Simulation summary

GaAs (space group F4̄3m, #216), P on As's site at the Ga core of the perfect 60° dislocation, Burgers vector 1/2⟨110⟩, line along ⟨110⟩, glide plane (111), core structure: glide set, with a 5/7 ring and a single period, one defect per 16.0 Å of line
functional: r2SCAN meta-GGA
distance between P and its closest neighboring atom at the core, charge 0: 2.33 angstrom
Löwdin charge on P at the dislocation core in charge state 0: -0.09 e
separation between the most favourable binding site and the centre of the dislocation core in charge state 0: 3.3 angstrom
excess Voronoi volume of its most stable site in the clean dislocation core, for charge state 0: -5.9 %

amorphous SiO₂ with 4.1 F atoms/nm², C atom (bonded to 2 H, N and C) of intact adsorbed BuNH2, at a coverage of 0.69/nm²
functional: r2SCAN on r2SCAN+rVV10 geometries
remark: one small patch, and a learned potential made the glass; the surface is metastable, as it has a lower form
Bader effective charge of carbon in the ground state: 0.28 e
Q_Bader of C (final state, incl. core-hole charge): -0.78 e
Bader electrons gained by the adsorbate upon core-hole creation (overestimates the charge transfer): 0.10

bare Pt(111) surface, Cl atom (in Cl3Si; bonded to Si; one of 3 alike) of the adsorbed product of the step SiCl4 → SiCl3* + Cl*, at a coverage of 0.94/nm²
functional: PBEsol ΔSCF on r2SCAN+rVV10 geometries
remark: not checked against measurements; the program warned about the relaxation's electronic state; the product may have lower forms
Cl 2p3/2 BE shift (after adding the work function of the surface without adsorbates, reference: Cl attached to Si in SiCl₄ vapor): -2.19 eV

aqueous-phase reaction [Co(H₂O)₆]²⁺ + C₆H₁₅NO₃ → [Co(C₆H₁₅NO₃)(H₂O)₂]²⁺ + 4 H₂O, ligand, in any protonation state: triethanolamine
functional: PBE0-D3(BJ)/SMD//B3LYP-D4 with 12 explicit outer waters
remark: the same calculation in ωB97M-V/SMD missed its lab check; the method's mean absolute error on like measurements is 3.3 log units
log K for binding at 25 °C: 9.7

bare β-Si₃N₄ (0001) surface, surface N atom (bonded to 2 Si, and to Zr of the adsorbate; 0.2 Å below the adsorbate-free surface's top heavy atom; one of 3 alike) beside intact adsorbed Zr(NEtMe)4, at a coverage of 0.67/nm²
functional: r2SCAN+rVV10
remark: the surface is metastable, as it has a lower form; partly dissociated, with a bond stretched by over 18%
minimum N–Si bond length: 1.68 angstrom
longest N-Si bond distance: 1.74 angstrom
r(N_surf–Zr_ads): 2.39 angstrom

ZnO, copper incorporated on the zinc sublattice neighboring sulfur incorporated on the oxygen sublattice, charge +1, spin 1, about Cs symmetry, nucleus: Cu with 3 O at 1.88 to 1.90 Å and 1 S at 2.24 Å, part of the defect and with the most spin
functional: HSE06 hybrid DFT
N↑ − N↓ in the atom's Voronoi cell: 0.895 electrons
s-orbital spin population in the atom's PAW sphere: -0.007 electrons
N_p↑ − N_p↓ in the atom's PAW sphere: 0.017 electrons
d-orbital spin population in the atom's PAW sphere: 0.864 electrons

a-In-Zn-O (cation ratio In:Zn = 2:1), O atom (bonded to 3 In; to 3 In and 1 Zn without the defect; 1.52 Å from the defect) at interstitial H (charge +1; as a hydroxyl; nearest metals In at 2.6 Å, In at 2.7 Å, In at 2.7 Å, Zn at 2.8 Å and In at 2.9 Å)
functional: LAK on r2SCAN geometries
remark: such values missed their lab check; a learned potential made the glass; includes a lasting rearrangement of the glass
¹⁷O QCC (C_Q): 2.66 MHz

GaN(0001) slab with a mixed top termination of 75% Ga–OH and 25% Ga–H₂O, Si atom (in C5H16NSi, which has no bond to the surface; bonded to 3 C and N) of reacted SiMe3(NMe2) (turned into C5H16NSi (with H from the slab, with no bond to the surface)), at a coverage of 0.95/nm²
functional: r2SCAN ΔSCF on r2SCAN+rVV10 geometries
remark: its lab check passed, but had no case like this; the slab has an unscreened polarization field; the surface is metastable, as it has a lower form; the slab's own field lowers the top's lines by roughly 0.2 eV against the substrate's; other products may be lower
E_B(Si 2p3/2) (adsorbate-free surface E_vac = 0, calibrated to one experimental line): 106.99 eV

c-BN:Si (F-43m) with Si_N on 6.25% of N sites, 5.3×10²¹ cm⁻³, ordered doping, neutral -43m-symmetry centers, lattice parameters constrained to undoped r2SCAN values, excluding spin-orbit coupling
functional: TASK on r2SCAN geometries
remark: not checked against measurements; another form is close in energy, and other methods may prefer it; its carriers are neither clearly free nor bound
magnetic moment per impurity atom: 0.99 μB
site-projected magnetic moment of Si: 0.22 μB
magnetic moment on the atoms neighboring Si: 0.27 μB

MgO, lead incorporated on the magnesium sublattice, 1×10²⁰ cm⁻³ of defects in the +2 charge state, neglecting phonon-carrier scattering
functional: r2SCAN + T-matrix and Boltzmann transport
remark: this method missed its lab check on dopants that give free carriers; the defect's scattering is probably a little low
avg. phonon-defect scattering rate (ΔIFC only, f = 2 THz): 0.11 ns⁻¹
avg. phonon-defect scattering rate (ΔIFC only, f = 3 THz): 0.73 ns⁻¹
avg. phonon-defect scattering rate (ΔIFC only, f = 4 THz): 2.6 ns⁻¹
avg. phonon-defect scattering rate (ΔIFC only, f = 6 THz): 13 ns⁻¹
avg. phonon-defect scattering rate (ΔIFC only, f = 8 THz): 78 ns⁻¹
avg. phonon-defect scattering rate (ΔIFC only, f = 12 THz): 200 ns⁻¹

O vacancy plus added H and F near the interface between amorphous HfO₂ and the amorphous InGaZnO₄ beneath it, at a depth of 0.0 Å in amorphous HfO₂ from interface 1
functional: r2SCAN meta-GGA
remark: one site in one model; this method missed its lab check
O–H interatomic distance, q = +2: 0.996 angstrom
harmonic O-H stretch wavenumber, charge state +2: 3127 cm-1
anharmonically corrected O-H stretching frequency, q = +2: 2749 cm-1
harmonic ν(O-D) at q = +2: 2277 cm-1
anharmonic O-D stretch wavenumber at charge state +2: 2081 cm-1

diffusion of the pair of substitutional S and a vacancy on Si sites along the (114)[1-10] symmetric tilt grain boundary in C11b MoSi2
functional: RPBE
remark: not checked against measurements
energy change on moving the defect from bulk MoSi₂ to the boundary (negative if energetically favourable): -2.48 eV

F diffusion along the Σ17 (530)[001] symmetric tilt grain boundary in bcc W
functional: DFT (PBEsol)
remark: the same calculation in r2SCAN missed its lab check
substitutional fluorine energy relative to the most stable fluorine state there: 0.00 eV
E(F_i) − E(most stable F state there): 0.01 eV

In-Ga-Zn oxide (amorphous, 5:1:3 metal atomic ratio), Ga atom (bonded to 4 O; 3.08 Å from the defect) at an O vacancy holding one H (charge -1; as H on metal; the missing O was bonded to 4 In; nearest metals In at 1.8 Å, In at 1.9 Å, In at 2.1 Å, In at 2.8 Å and Ga at 3.7 Å)
functional: r2SCAN meta-GGA
remark: such values missed their lab check; a learned potential made the glass; it may ionize in a larger cell; metals trap two of the electrons, and in HSE06 such forms are almost never as stable as charge +1
nuclear quadrupole coupling constant C_Q of ⁷¹Ga: -16.5 MHz
EFG tensor asymmetry: 0.72

Ge, germanium vacancy neighboring the hydrogen interstitial, at the measured lattice, charge -2, spin 1/2, about Cs symmetry, nucleus: Ge with 3 Ge at 2.47 to 2.54 Å and 1 H at 2.64 Å, with the most spin, mean of 2 alike
functional: PBEsol on HSE06 geometries
remark: probably depends on the cell's size; sensitive to the k-mesh; the isotropic part lacks core polarization
isotropic ⁷³Ge hyperfine constant: -115 MHz
anisotropic ⁷³Ge hyperfine coupling constant b (A∥ = a + 2b): -4.34 MHz

monoclinic HfO₂, indium incorporated on the hafnium sublattice neighboring the hydrogen interstitial, charge +1, spin 1/2, about C1 symmetry, nucleus: Hf with 7 O at 2.05 to 2.27 Å, 2.11 Å from the atom with the most spin
functional: PBEsol on HSE06 geometries
remark: the isotropic part lacks core polarization
isotropic hyperfine coupling constant of ¹⁷⁷Hf: -12.5 MHz
¹⁷⁷Hf anisotropic hyperfine parameter b (A∥ = a + 2b): -0.41 MHz

inward diffusion of S at the Rh(100) surface, 1.7 S atoms/nm², from its most stable site on the surface to that 2.15 to 4.3 Å deep
functional: r2SCAN+rVV10 on rescaled rev-vdW-DF2 geometries
remark: not checked against measurements; the saddle leads to a state with a displaced host atom
overall barrier height excluding zero-point energy: 5.04 eV

ordered Hf₀.₅Zr₀.₅O₂ (space group Pc, #7), fluorine incorporated on the oxygen sublattice neighboring scandium incorporated on the hafnium sublattice, polar orthorhombic phase, Hf and Zr in alternate (001) planes, charge +1, spin 1/2, on the O site with 2 Hf and 1 Zr at a mean 2.11 Å, about C1 symmetry, nucleus: Hf with 7 O at 2.02 to 2.26 Å, 3.18 Å from the atom with the most spin
functional: r2SCAN on HSE06 geometries
remark: a lower, rearranged state exists
N↑ − N↓ in the atom's Voronoi cell: -0.004 electrons

wz-GaN:Ca,Ge with 4.17% Ca and 4.17% Ge as percentages of all cation sites, no applied stress, one SQS realization with cell contents Ga₄₄Ca₂Ge₂N₄₈, uniformly poled (one domain)
functional: HSE06 hybrid DFT
remark: not checked against measurements
elastic constant C11: 345 GPa
elastic constant C12: 129 GPa
elastic constant C13: 100 GPa
elastic constant C33: 370 GPa
elastic constant C44: 94 GPa

bixbyite Dy₂O₃, niobium incorporated on the dysprosium sublattice, substitutional 8a site bonded to 6 O, mean bond length at the site 2.28 Å, atoms exchanged with the pure elemental phases
functional: rev-vdW-DF2 with HSE06 band edges
remark: the guest's 4f shell is frozen; not checked against measurements
formation energy (E_F = E_g/2): 1.59 eV
favored charge state for the Fermi level at the gap center: 2 e

a-Ga-Zn-O (cation ratio Ga:Zn = 5:1), O atom (bonded to 2 Ga and 2 Zn; 3.95 Å from the defect) at an O vacancy with one H 2.9 Å away (charge -1; as H on metal; the missing O was bonded to 3 Ga; the metals nearest to the vacant site are Ga at 1.5 Å, Ga at 1.6 Å, Ga at 2.1 Å, Ga at 3.1 Å and Ga at 3.5 Å)
functional: r2SCAN meta-GGA
remark: not checked against measurements; a learned potential made the glass; metals trap two of the electrons; without the cell's charged background, about 0.2 eV higher per unit of positive charge; with the core hole its sign may differ
O 1s XPS binding energy shift (initial-state approximation) referenced to the mean of all O sites in the defect-free film: 0.05 eV
ΔE_B(O 1s, initial state) with respect to the same site in the defect-free cell: -0.06 eV

cubic BP, molybdenum incorporated on the boron sublattice, RTA solution at 300 K, charge-neutral centers with 1 unpaired electron, N_def = 1×10^20 cm^-3
functional: HSE06 (partly with r2SCAN force constants) + T-matrix and Boltzmann transport
remark: the same calculation in r2SCAN missed its lab check; leaves out scattering by the defect's spin or reorientation; rough, as its electronic state depends on the k-points; the force constants are rough
phonon frequency at 50% thermal conductivity accumulation: 5.2 THz
phonon mean free path (MFP) at which cumulative κ reaches 50% of the total: 110 nm

AlH₂* + CuCl* → AlH₂Cl* + Cu* on Al/Cu-terminated θ-CuAl₂(101)
functional: rev-vdW-DF2
remark: this method puts whole depositions too far uphill
reaction energy for separately adsorbed reactants and products: -0.25 eV

AlN, calcium incorporated on the aluminum sublattice neighboring the hydrogen interstitial, charge +1, spin 1/2, about C1 symmetry, nucleus: Al with 4 N at 1.85 to 1.94 Å, 1.94 Å from the atom with the most spin
functional: DD-PBE0 on HSE06 geometries
remark: the isotropic part lacks core polarization
a_iso(²⁷Al): -22.0 MHz
²⁷Al dipolar hyperfine coupling b (A_∥ = a_iso + 2b): 1.07 MHz